With r2SCAN meta-GGA, we obtain for Co2RhLa6 (P-31m) a volume of 32.7 Å^3/atom.
With DFT-LDA, we obtain for a Sn-on-Al substitution (Sn_Al) in AlCoRuHf (F-43m) (site fraction 1/8) (remark: doubtful: it includes the strain energy of another functional's geometry) a substitutional energy of 0.91 eV.
With DFT (PBEsol), we obtain for a Zn-on-Mg substitution (Zn_Mg) (next to 1 Ca and 11 Mg) in Mg8Ca (I4/mmm) (site fraction 1/24) a substitutional energy of 0.04 eV.
Calculations on ordered In0.8Al0.2P0.6Sb0.4 (Imm2) with evGW@r²SCAN yield a computed electronic band gap of 0.78 eV.
With DFT (PBEsol), we obtain for the (010) surface of Mg2Zn2S3Te (Cm) (6.0 Å film) a valence band maximum below the vacuum level of 5.82 eV.
With PET-MAD-S 1.6 (machine-learned potential), we obtain for a (010)-oriented surface of ordered Cd0.8Hg0.2S0.6Se0.4 (R3m) (4.2-Å-thick slab) a γ_surf of 0.31 J/m².
With PBEsol+DMFT, we obtain for NiPt3 (Pmmm) a largest screened d-shell local moment in the paramagnetic phase of 0.362 μB, a largest equal-time local magnetic moment of any d shell of 1.054 μB and a quasiparticle mass enhancement of 1.339.
With DFT (PBEsol), we obtain for ZnCd5S4Te2 (Pmm2) a harmonic mean of the directional hole effective masses of 0.183 mₑ.